DFT results

With HSE06@PBE, we obtain for HTaO3 in R-3, #148 a calculated minimum direct energy gap of 4.720 eV.